formula, method, remark, result
reaction C2H2* → 2 CH* on Si-terminated C54-TiSi2(111), harmonic transition-state theory on rev-vdW-DF2, this method missed its lab check on barriers, log10 of the rate constant of the forward reaction in s⁻¹ at 200 °C 1.1; log10 of the rate constant of the forward reaction in s⁻¹ at 300 °C 3.2; log10 of the rate constant of the forward reaction in s⁻¹ at 400 °C 4.7; base-10 logarithm of the per-site reverse rate constant in s⁻¹ at 300 °C and unit coverages 3.7; log10 of the probability of reaction per surface impingement from the gas at 300 °C 0.0
reaction Ta(N(CH3)2)4* → Ta(N(CH3)2)3* + N(CH3)2* on N-terminated ε-TaN(10-11), harmonic transition-state theory on optB88-vdW//rev-vdW-DF2, the same calculation in rev-vdW-DF2 missed its lab check on barriers, log10 of the rate constant of the forward reaction in s⁻¹ at 200 °C 12.6; log10 of the rate constant of the forward reaction in s⁻¹ at 300 °C 12.6; log10 of the rate constant of the forward reaction in s⁻¹ at 400 °C 12.6; base-10 logarithm of the per-site reverse rate constant in s⁻¹ at 300 °C and unit coverages -3.8
surface decomposition of CH3N(CH3)CH2CHN(CH2)CH3* to CH3N(CH3)CH2CN(CH2)CH3* + H* on the Si termination of NiSi2(111), harmonic transition-state theory on rev-vdW-DF2, this method missed its lab check on barriers, log10 of the rate constant of the forward reaction in s⁻¹ at 200 °C 2.4; log10 of the rate constant of the forward reaction in s⁻¹ at 300 °C 4.1; log10 of the rate constant of the forward reaction in s⁻¹ at 400 °C 5.4; base-10 logarithm of the per-site reverse rate constant in s⁻¹ at 300 °C and unit coverages 2.6
SiCl4* → SiCl3* + Cl* on Mo(110), harmonic transition-state theory on optB88-vdW//rev-vdW-DF2, the same calculation in rev-vdW-DF2 missed its lab check on barriers; the saddle is mainly another motion than the bond's breaking; further bonds break past the saddle, log10 of the rate constant of the forward reaction in s⁻¹ at 200 °C 11.7; log10 of the rate constant of the forward reaction in s⁻¹ at 300 °C 11.9; log10 of the rate constant of the forward reaction in s⁻¹ at 400 °C 12.0; base-10 logarithm of the per-site reverse rate constant in s⁻¹ at 300 °C and unit coverages -11.9; log10 of the probability of reaction per surface impingement from the gas at 300 °C 0.0